[r2SCAN+rVV10 shifted to the HSE06 gap] C6H18AsCl2NSi2 (P-1): E_onset (direct absorption, α = 1/μm) = 4.93 eV, theoretical absorption onset energy minus bandgap = 0.11 eV, E_onset (direct absorption, α = 10/μm) = 5.33 eV, 589 nm absorption coefficient due to k-conserving transitions = 0.00 per μm, ideal solar conversion efficiency of a 0.5 micron thick PV cell without phonon-assisted absorption = 0.0 %
[r2SCAN+rVV10 shifted to the HSE06 gap] CsAcTiS4 (P2_1/m): E_onset (direct absorption, α = 1/μm) = 3.53 eV, theoretical absorption onset energy minus bandgap = 0.22 eV, E_onset (direct absorption, α = 10/μm) = 3.70 eV, 589 nm absorption coefficient due to k-conserving transitions = 0.00 per μm, ideal solar conversion efficiency of a 0.5 micron thick PV cell without phonon-assisted absorption = 1.2 %
[r2SCAN+U+rVV10 shifted to the HSE06 gap] KCoVCl6 (C2): E_onset (direct absorption, α = 1/μm) = 3.19 eV, theoretical absorption onset energy minus bandgap = 0.24 eV, E_onset (direct absorption, α = 10/μm) = 5.56 eV, 589 nm absorption coefficient due to k-conserving transitions = 0.00 per μm, ideal solar conversion efficiency of a 0.5 micron thick PV cell without phonon-assisted absorption = 1.5 %
[r2SCAN+rVV10 shifted to the HSE06 gap] KSeCN (P2_1/c): E_onset (direct absorption, α = 1/μm) = 5.12 eV, theoretical absorption onset energy minus bandgap = 0.17 eV, E_onset (direct absorption, α = 10/μm) = 5.32 eV, 589 nm absorption coefficient due to k-conserving transitions = 0.00 per μm, ideal solar conversion efficiency of a 0.5 micron thick PV cell without phonon-assisted absorption = 0.0 %
[r2SCAN shifted to the HSE06 gap] K2S3O6 (Pnma): E_onset (direct absorption, α = 1/μm) = 5.37 eV, theoretical absorption onset energy minus bandgap = 0.30 eV, E_onset (direct absorption, α = 10/μm) = 6.80 eV, 589 nm absorption coefficient due to k-conserving transitions = 0.00 per μm, ideal solar conversion efficiency of a 0.5 micron thick PV cell without phonon-assisted absorption = 0.0 %
[r2SCAN+rVV10 shifted to the HSE06 gap] RbCaCdBr5 (C2/c): E_onset (direct absorption, α = 1/μm) = 4.65 eV, theoretical absorption onset energy minus bandgap = 0.06 eV, E_onset (direct absorption, α = 10/μm) = 5.21 eV, 589 nm absorption coefficient due to k-conserving transitions = 0.00 per μm, ideal solar conversion efficiency of a 0.5 micron thick PV cell without phonon-assisted absorption = 0.0 %
[r2SCAN+rVV10 shifted to the HSE06 gap] C30H20Cd3N14S12 (P-1): E_onset (direct absorption, α = 1/μm) = 2.99 eV, theoretical absorption onset energy minus bandgap = 0.08 eV, E_onset (direct absorption, α = 10/μm) = 3.99 eV, 589 nm absorption coefficient due to k-conserving transitions = 0.00 per μm, ideal solar conversion efficiency of a 0.5 micron thick PV cell without phonon-assisted absorption = 4.3 %
[r2SCAN+rVV10 shifted to the HSE06 gap] Li4AgBr5 (P3m1): E_onset (direct absorption, α = 1/μm) = 3.76 eV, theoretical absorption onset energy minus bandgap = 0.30 eV, E_onset (direct absorption, α = 10/μm) = 6.03 eV, 589 nm absorption coefficient due to k-conserving transitions = 0.00 per μm, ideal solar conversion efficiency of a 0.5 micron thick PV cell without phonon-assisted absorption = 0.6 %
[r2SCAN shifted to the HSE06 gap] In2NpSbO8 (Cmmm): E_onset (direct absorption, α = 1/μm) = 3.28 eV, theoretical absorption onset energy minus bandgap = 0.13 eV, E_onset (direct absorption, α = 10/μm) = 4.83 eV, 589 nm absorption coefficient due to k-conserving transitions = 0.00 per μm, ideal solar conversion efficiency of a 0.5 micron thick PV cell without phonon-assisted absorption = 1.6 %
[r2SCAN+rVV10 shifted to the HSE06 gap] KNaNpBr6 (P-31c): E_onset (direct absorption, α = 1/μm) = 3.18 eV, theoretical absorption onset energy minus bandgap = 0.11 eV, E_onset (direct absorption, α = 10/μm) = 3.82 eV, 589 nm absorption coefficient due to k-conserving transitions = 0.00 per μm, ideal solar conversion efficiency of a 0.5 micron thick PV cell without phonon-assisted absorption = 1.4 %
[r2SCAN+rVV10 shifted to the HSE06 gap] ordered Cs0.5Rb0.5InI4 (R-3): E_onset (direct absorption, α = 1/μm) = 3.48 eV, theoretical absorption onset energy minus bandgap = 0.02 eV, E_onset (direct absorption, α = 10/μm) = 3.83 eV, 589 nm absorption coefficient due to k-conserving transitions = 0.00 per μm, ideal solar conversion efficiency of a 0.5 micron thick PV cell without phonon-assisted absorption = 1.3 %
[r2SCAN shifted to the HSE06 gap] PrGaO3 (Pnma) (remark: 4f levels left out): E_onset (direct absorption, α = 1/μm) = 5.67 eV, theoretical absorption onset energy minus bandgap = 0.14 eV, E_onset (direct absorption, α = 10/μm) = 6.27 eV, 589 nm absorption coefficient due to k-conserving transitions = 0.00 per μm, ideal solar conversion efficiency of a 0.5 micron thick PV cell without phonon-assisted absorption = 0.0 %
[r2SCAN+rVV10 shifted to the HSE06 gap] Si2NCl5 (P2_1/c): E_onset (direct absorption, α = 1/μm) = 7.17 eV, theoretical absorption onset energy minus bandgap = 0.42 eV, E_onset (direct absorption, α = 10/μm) = 7.44 eV, 589 nm absorption coefficient due to k-conserving transitions = 0.00 per μm, ideal solar conversion efficiency of a 0.5 micron thick PV cell without phonon-assisted absorption = 0.0 %
[r2SCAN shifted to the HSE06 gap] TlCuScF6 (C2): E_onset (direct absorption, α = 1/μm) = 4.33 eV, theoretical absorption onset energy minus bandgap = 0.08 eV, E_onset (direct absorption, α = 10/μm) = 7.09 eV, 589 nm absorption coefficient due to k-conserving transitions = 0.00 per μm, ideal solar conversion efficiency of a 0.5 micron thick PV cell without phonon-assisted absorption = 0.0 %
[r2SCAN+U shifted to the HSE06 gap] CsVF4 (P2/c): E_onset (direct absorption, α = 1/μm) = 4.85 eV, theoretical absorption onset energy minus bandgap = 1.22 eV, E_onset (direct absorption, α = 10/μm) = 4.88 eV, 589 nm absorption coefficient due to k-conserving transitions = 0.00 per μm, ideal solar conversion efficiency of a 0.5 micron thick PV cell without phonon-assisted absorption = 0.1 %
[r2SCAN shifted to the HSE06 gap+SOC] RbIF6 (R-3): E_onset (direct absorption, α = 1/μm) = 4.84 eV, theoretical absorption onset energy minus bandgap = 0.03 eV, E_onset (direct absorption, α = 10/μm) = 4.84 eV, 589 nm absorption coefficient due to k-conserving transitions = 0.00 per μm, ideal solar conversion efficiency of a 0.5 micron thick PV cell without phonon-assisted absorption = 0.0 %
[r2SCAN shifted to the HSE06 gap] SnP2O7 (P-1): E_onset (direct absorption, α = 1/μm) = 6.97 eV, theoretical absorption onset energy minus bandgap = 0.70 eV, E_onset (direct absorption, α = 10/μm) = 7.32 eV, 589 nm absorption coefficient due to k-conserving transitions = 0.00 per μm, ideal solar conversion efficiency of a 0.5 micron thick PV cell without phonon-assisted absorption = 0.0 %
[r2SCAN shifted to the HSE06 gap] ordered Rb0.5K0.5CuF4 (I-4): E_onset (direct absorption, α = 1/μm) = 3.96 eV, theoretical absorption onset energy minus bandgap = 0.05 eV, E_onset (direct absorption, α = 10/μm) = 4.68 eV, 589 nm absorption coefficient due to k-conserving transitions = 0.00 per μm, ideal solar conversion efficiency of a 0.5 micron thick PV cell without phonon-assisted absorption = 0.0 %
[r2SCAN shifted to the HSE06 gap] Rb4ThMo4O16 (C2/c): E_onset (direct absorption, α = 1/μm) = 5.27 eV, theoretical absorption onset energy minus bandgap = 0.12 eV, E_onset (direct absorption, α = 10/μm) = 5.66 eV, 589 nm absorption coefficient due to k-conserving transitions = 0.00 per μm, ideal solar conversion efficiency of a 0.5 micron thick PV cell without phonon-assisted absorption = 0.0 %
[r2SCAN+U shifted to the HSE06 gap] NaVSi2O6 pyroxene: E_onset (direct absorption, α = 1/μm) = 3.50 eV, theoretical absorption onset energy minus bandgap = 0.14 eV, E_onset (direct absorption, α = 10/μm) = 5.57 eV, 589 nm absorption coefficient due to k-conserving transitions = 0.00 per μm, ideal solar conversion efficiency of a 0.5 micron thick PV cell without phonon-assisted absorption = 0.4 %
[r2SCAN+rVV10 shifted to the HSE06 gap] CsTlAg2Br4 (I222): E_onset (direct absorption, α = 1/μm) = 3.80 eV, theoretical absorption onset energy minus bandgap = 0.72 eV, E_onset (direct absorption, α = 10/μm) = 4.16 eV, 589 nm absorption coefficient due to k-conserving transitions = 0.00 per μm, ideal solar conversion efficiency of a 0.5 micron thick PV cell without phonon-assisted absorption = 0.2 %
[r2SCAN shifted to the HSE06 gap] CsCdAsO4 (R-3): E_onset (direct absorption, α = 1/μm) = 4.93 eV, theoretical absorption onset energy minus bandgap = 0.82 eV, E_onset (direct absorption, α = 10/μm) = 5.29 eV, 589 nm absorption coefficient due to k-conserving transitions = 0.00 per μm, ideal solar conversion efficiency of a 0.5 micron thick PV cell without phonon-assisted absorption = 0.0 %
[r2SCAN shifted to the HSE06 gap+SOC] Cs6AtBr5 (C2/m): E_onset (direct absorption, α = 1/μm) = 4.23 eV, theoretical absorption onset energy minus bandgap = 0.10 eV, E_onset (direct absorption, α = 10/μm) = 5.40 eV, 589 nm absorption coefficient due to k-conserving transitions = 0.00 per μm, ideal solar conversion efficiency of a 0.5 micron thick PV cell without phonon-assisted absorption = 0.0 %
[r2SCAN+U shifted to the HSE06 gap] LiTiP2O7 (P2_1): E_onset (direct absorption, α = 1/μm) = 3.41 eV, theoretical absorption onset energy minus bandgap = 0.23 eV, E_onset (direct absorption, α = 10/μm) = 5.95 eV, 589 nm absorption coefficient due to k-conserving transitions = 0.00 per μm, ideal solar conversion efficiency of a 0.5 micron thick PV cell without phonon-assisted absorption = 0.8 %